Q: What does r2SCAN give for tetragonal LiCo2GaSe4 [I-42m, #121]?
A: The largest spin moment on one atom is 2.344 μB.

Q: What does mBEEF give for trigonal LiSrCuF6 [P312, #149]?
A: The largest spin moment on one atom is 1.171 μB.

Q: What does MS1 give for NaDyS2 [R-3m] (-2% biaxial strain in the (11-20) plane)?
A: The largest spin moment on one atom is 4.760 μB.

Q: What does TPSS give for hexagonal manganese(II) oxide [P63mc, #186] (constrained to the CdO lattice)?
A: The largest spin moment on one atom is 4.530 μB.
Experimentally, unstrained MnO (Fm-3m) has an ordered moment of 5 μB (for Mn, neutron diffraction).

Task: estimate the PBEsol+SOC result for cubic Ni7Cu [Fm-3m, #225].
Answer: largest spin moment on one atom 0.588 μB and largest orbital moment on one atom, in size 0.047 μB

Q: What does PBEsol give for monoclinic BaSr2NiO4 [C2/c, #15] (at 5 gigapascals)?
A: The largest spin moment on one atom is 1.219 μB.

Task: estimate the optB86b-vdW result for Cd2MnI2Cl4 [C2/m].
Answer: largest spin moment on one atom 4.401 μB

Task: estimate the optB88-vdW result for rhombohedral Au2RuBr6 [R-3, #148].
Answer: largest spin moment on one atom 0.238 μB

Q: What does r2SCAN-L give for tetragonal Fr2RhF5 [P4/mmm, #123] (-3% equibiaxial strain in (001))?
A: The largest spin moment on one atom is 0.000 μB.

Task: estimate the rSCAN result for tetragonal Rb2MnCl4Br2 [I4/mmm, #139].
Answer: largest spin moment on one atom 3.129 μB

Q: What does HSE12s give for trigonal VSTe [P3m1, #156]?
A: The largest spin moment on one atom is 1.786 μB.

Q: What does DSH give for monoclinic NiAu2F8 [C2/m, #12]?
A: The largest spin moment on one atom is 1.860 μB.